## rutile RuO2
optB88-vdW results
density of states within about 0.4 eV of the Fermi level: 0.637 states/eV per atom

## WNbO4 (space group P-6m2)
r²SCAN+rVV10 results
remark: doubtful
density of states within about 0.4 eV of the Fermi level: 0.323 states/eV per atom